First-principles data

When Ga0.75In0.25Sb (alloy, F-43m) is measured, the band gap is 0.5 eV (polycrystal, 300 K, electrical and optical). According to AM05, Ga3InSb4 (Cm) has a computed band gap of 0.00 eV.
At the QSGW level, Ca2NaRbAsSb (P4mm) shows a computed band gap of 2.22 eV.
According to rVV10, InPS3 (Cmc21) has a computed band gap of 0.43 eV.
According to HSE06, Zr6WPt (I4/mmm) (-1.6% uniaxial strain along [110]) has a computed band gap of 0.00 eV.